Task: estimate the B3LYP-D3(BJ) saddle energies with OrbMol vibrations in transition-state theory and a hole-coating simulation result for BCl₃ (120 °C).
Answer: log10 of the exposure that coats the hole, in Pa·s 1.60